Computed values

Formula & Space group & Method & Theoretical bandgap energy [eV] \\
\hline
trigonal Li$_2$Sr$_2$C$_6$Se$_3$ & P$\bar{3}$m1 & r2SCAN+rVV10 & 0.08 \\